Q: What does B3LYP-D4/C-PCM give for the first intermediate in the aqueous cleavage of the Ge-O bond of Ge(OH)3-OSiH3 (a cluster model of SiGe's oxide) by acid hydrolysis with H3O⁺ (6 further explicit waters, etchant at 1 mol/L, associative path; at this point: adduct)?
A: The length of the Ge–O bond to the leaving group is 1.827 Å.